DFT results

| formula | space group | theory | closest P–O contact distance [Å] | closest Li–O contact distance [Å] | closest Ag–O contact distance [Å] |
|---|---|---|---|---|---|
| Li2AgP2O7 | C2/c | r2SCAN | 1.49 | 1.90 | 2.11 |